Calculated properties

crystal, symmetry, case, method, WF [eV]
YRuSi (100) surface, P4/nmm, film 18.7 angstroms in thickness, r²SCAN+SOC, 3.70
Pd₆Cu₅Ge (010) surface, Cmmm, film 18.9 angstroms in thickness, BEEF-vdW, 5.04
V₂CS₂, P3̄m1, "2D sheet, 1 layer thick", HSE06+D3(BJ), 5.58
VRu₃ (111) surface, Pm3̄m, film 10.8 angstroms in thickness, rMS-RPBEl, 4.65
CaAu₄Ag₂ (101) surface, I4/mmm, film 4.3 angstroms in thickness, DFT-r2SCAN, 4.90
Ba₃Ge₄ (100) surface, Immm, film 4.2 angstroms in thickness, DFT-HSE06, 2.80
Hf₃IrAu₂Al₃ (101̄0) surface, P6̄2m, film 17.3 angstroms in thickness, DFT-PBEsol, 3.75
Pt₃Zn₂, -, "thin film exposing the (0001) face, roughly 11 Å in thickness, a {111} face of the cubic parent, outermost platinum substituted with iridium", LDA+SOC, 5.70
TiNi₃Zn₂ (101̄0) surface, P3̄m1, film 7.1 angstroms in thickness, DFT-r2SCAN, 4.04
PdNi2P, Cmcm, "(010) surface, 8.3 Å film", DFT-PBEsol, 4.84
CaSc₄Zn₅ (101) surface, P4/mmm, film 9.9 angstroms in thickness, WC, 2.65
CuNi₃Sn₂Sb (010) surface, Cm, film 6.0 angstroms in thickness, DFT-r2SCAN, 4.56